Calculated properties

compound	theory	remark	result
monoclinic LuNbO₄(010)/orthorhombic BiVO₄(010) heterojunction	r²SCAN+rVV10 with HSE06 band edges	-	valence band step from BiVO₄ to LuNbO₄ -0.25 eV; conduction band step from BiVO₄ to LuNbO₄ 1.41 eV
C2/c Y2GeO5(20-1) on Fd-3m Si(110)	r²SCAN+rVV10 with HSE06 band edges	-	valence band step from Si to Y₂GeO₅ -3.93 eV; conduction band step from Si to Y₂GeO₅ 0.81 eV
chalcopyrite AgAlTe₂(101)/tetragonal InGaSb₂(100) [zincblende (110)] heterojunction	r²SCAN+rVV10 with HSE06 band edges	-	valence band step from InGaSb₂ to AgAlTe₂ -0.78 eV; conduction band step from InGaSb₂ to AgAlTe₂ 1.07 eV
c-BN(110)/tetragonal CuGaS₂(110) heterojunction	r²SCAN+rVV10 with HSE06 band edges	-	valence band step from CuGaS₂ to BN -1.73 eV; conduction band step from CuGaS₂ to BN 1.88 eV
hexagonal SrP(101̄0)/orthorhombic LiC(101) heterojunction	r²SCAN+rVV10 with HSE06 band edges	-	valence band step from LiC to SrP 3.49 eV; conduction band step from LiC to SrP -0.02 eV
P63/m Ba4Ta2O9(0001) on P42/nmc HfO2(101)	r²SCAN+rVV10 with HSE06 band edges	-	valence band step from HfO₂ to Ba₄Ta₂O₉ -0.31 eV; conduction band step from HfO₂ to Ba₄Ta₂O₉ -1.02 eV
tetragonal CdZnTe₂(100) [zincblende (110)]/rhombohedral LaAlO₃(101̄4) heterojunction	r²SCAN+rVV10 with HSE06 band edges	-	valence band step from LaAlO₃ to CdZnTe₂ 2.84 eV; conduction band step from LaAlO₃ to CdZnTe₂ -0.88 eV
rhombohedral SnSb₂Te₄(0001)/orthorhombic BaBr₂(001) heterojunction	r²SCAN+rVV10 with HSE06 band edges	-	valence band step from BaBr₂ to SnSb₂Te₄ 1.89 eV; conduction band step from BaBr₂ to SnSb₂Te₄ -3.08 eV
zinc-blende BeTe(110)/tetragonal AlInAs₂(100) [zincblende (110)] heterojunction, lattice match 2	HSE06	not checked against measurements	valence band step from AlInAs₂ to BeTe -0.17 eV; conduction band step from AlInAs₂ to BeTe 0.80 eV
tetragonal ZnGeAs₂(110)/cubic CdS(110) heterojunction	r²SCAN+rVV10 with HSE06 band edges	-	valence band step from CdS to ZnGeAs₂ 1.45 eV; conduction band step from CdS to ZnGeAs₂ 0.36 eV
cubic RbI(100)/anti-Ruddlesden–Popper Ca₄Bi₂O(001) heterojunction	r²SCAN+rVV10 with HSE06 band edges	-	valence band step from Ca₄Bi₂O to RbI -3.03 eV; conduction band step from Ca₄Bi₂O to RbI 0.66 eV
F-43m CdTe(100) on P-4m2 CdZnTe2(001) [zincblende (100)], fit 4	r²SCAN+rVV10	not checked against measurements	valence band step from CdZnTe₂ to CdTe -0.13 eV; conduction band step from CdZnTe₂ to CdTe -0.32 eV